Formula	Space group	Case	Theory	Remark	ΔE_sub [eV]
AgCNS	Pnnm, no. 58	substitutional copper on the silver site (Cu_Ag), sublattice concentration 1/8	HSE	-	-0.23
Ca2Pd2Cu	C2/m	Pt substituting for Pd, 1 in 12	PET-OMat-S (machine-learned potential)	-	-0.51
CoBaSO	P2_1/m, no. 11	substitutional arsenic on the sulfur site (As_S), sublattice concentration 1/8	HSE	-	2.73
Sn3AgPd12	P4/mmm, no. 123	substitutional cadmium on the tin site (Cd_Sn) (site 1 of 2), sublattice concentration 1/6	HSE	-	1.06
Zr2N2Te	P6_3/mmc, no. 194	substitutional bismuth on the tellurium site (Bi_Te), sublattice concentration 1/6	OFR2	doubtful: it includes the strain energy of another functional's geometry	1.59
Zr5Pt3	P63/mcm	Nb substituting for Zr (8-fold site), 1 in 20	r²SCAN	-	0.23
Ga8Ru3Y3	C2/m, no. 12	substitutional platinum on the ruthenium site (Pt_Ru) (4-fold site), sublattice concentration 1/6	HSE	-	-1.36
Ga7AsSb6	Imm2, no. 44	substitutional sulfur on the antimony site (S_Sb) (site 3 of 3), sublattice concentration 1/12	SevenNet-l3i5 (machine-learned potential)	-	-0.28
AgBa2LiP2	P-6m2, no. 187	substitutional palladium on the lithium site (Pd_Li), sublattice concentration 1/4	AM05	doubtful: it includes the strain energy of another functional's geometry	0.28
Al9TaTi2	P-1, no. 2	substitutional zinc on the aluminum site (Zn_Al) (site 3 of 4), sublattice concentration 1/18	HSE	-	0.59
ScOF	P4_12_12, no. 92	substitutional selenium on the oxygen site (Se_O), sublattice concentration 1/16	r²SCAN	-	5.12
InGa7Te2Se6	P1	S substituting for Te (next to 1 Ga and 2 In), 1 in 4	PBEsol+D3(BJ)	doubtful: it includes the strain energy of another functional's geometry	-1.18